Calculated properties

Ru [Fm-3m], in uniaxial strain normal to (100), lateral lattice held; r2SCAN (remark: not checked against measurements; run without spin, though a magnetic state lies lower at the highest stress; approximate; only a few wavevectors were tested); critical true stress σ_c (phonon instability occurs first): 29.3 GPa; engineering strain at which the crystal first becomes unstable in tension: 7.3 %